Simulation summary

Pca2₁ Hf0.5Zr0.5O2 with 9.38% Ti on the cation sites, stress-free, one quasi-random Zr15Hf14Ti3O64 cell by PBEsol (remark: not checked against measurements) → average high-frequency dielectric constant ε_∞ 5.53